Simulation summary

Crystal; Symmetry; System; Functional; Result
Ti3InH; Pm-3m; -; DFT (r2SCAN); "imaginary part of the interband dielectric function at 3 eV 13; imaginary part of the interband dielectric function at 5 eV 9.5"
Ta4FeAl; P4/mcc; -; DFT (r2SCAN); bulk resistivity times mean free path along the axis where the product is largest 32.6 ×10⁻¹⁶ Ω m²
rhombohedral Ba₁₀N₅Cl₄F; R3̄m; -; r²SCAN+rVV10 shifted to the HSE06 gap; "refractive index in the long-wavelength limit 2.17; electronic contribution to the dielectric constant 4.72; refractive index n (λ = 589 nm) 2.36; long-wavelength refractive-index anisotropy 0.014; birefringence at 589 nm 0.018; E_onset (direct absorption, α = 1/μm) 2.21 eV"
Mg8Cu2Zn; Immm; -; DFT (r2SCAN); "CIE 1976 lightness 92; a* (CIELAB colour) 0.00; b* value -1; C* value in CIELAB color space 1"
cubic TaPtGa; F4̄3m; -; hybrid DFT (HSE06); "calculated direct band gap 1.65 eV; calculated band gap with SOC 1.48 eV; calculated SOC-corrected minimum direct gap 1.60 eV"
monoclinic Rb₂MnCr₂Se₆; C2/m; -; r²SCAN+rVV10; calculated direct band gap 0.60 eV
CaCoIr; Imma; 193Ir Mössbauer spectrum; DFT (r2SCAN); Ir isomer shift δ (vs. Ir metal) 1.52 mm/s
monoclinic Hf₃NiSi₃; C2/m; -; DFT (r2SCAN); "Hf 5d partial density of states at the Fermi level per eV per Hf atom 0.57; Ni 3d partial density of states at the Fermi level per eV per Ni atom 0.38; Si 3p partial density of states at the Fermi level per eV per Si atom 0.094"
tetragonal VRu₂Pd; P4/mmm; -; DFT (r2SCAN); "average Bader charge of V 1.22 e; average Bader charge of Ru -0.31 e; average Bader charge of Pd -0.60 e"
monoclinic Ba₂Pd₆PtP; C2/m; -; DFT (r2SCAN); "P 3p orbital occupancy per atom 3.5; band center ε_3p − EF of occupied P states -4.67 eV"
rhombohedral CsAg₂GaF₆; R3̄; -; hybrid DFT (HSE06); calculated band gap 4.3 eV
NiFe2I6Br2; P-3; -; hybrid DFT (HSE06); calculated band gap 1.8 eV